Simulation summary

AuIrSc$_2$Sb$_2$ (I-42d, No. 122)
functional: PBE
formation energy from the elements: -0.87 eV per atom

Co$_5$Na$_3$O$_8$ (R-3m, No. 166)
functional: r2SCAN+U
formation energy from the elements: -1.44 eV per atom